Bi₂BrEuO₄ (#123) / r2SCAN / magnitude of the O quadrupole coupling constant: 4.10 MHz / highest nuclear quadrupole resonance frequency of oxygen: 1.11 MHz / bromine electric field gradient (V_zz): 2.95 ×10²¹ V/m² / η_Q(Br): 0.00 / magnitude of the Br quadrupole coupling constant: 22.0 MHz / highest nuclear quadrupole resonance frequency of bromine: 11.0 MHz
Pd₃Si₂Y₂ (#12) / r2SCAN / interband contribution to ε_2 at 0.5 eV: 51 / interband contribution to ε_2 at 0.75 eV: 47 / interband contribution to ε_2 at 1 eV: 27 / interband contribution to ε_2 at 1.25 eV: 19 / interband contribution to ε_2 at 1.5 eV: 17 / interband contribution to ε_2 at 2 eV: 16